PBEsol run on ordered GeS0.6Se0.4 (Immm, #71) finished: E_form = -0.3 eV per atom
SG4 run on Ga2InTe2 (R3m, #160) finished: cell volume per atom = 25 Å³/atom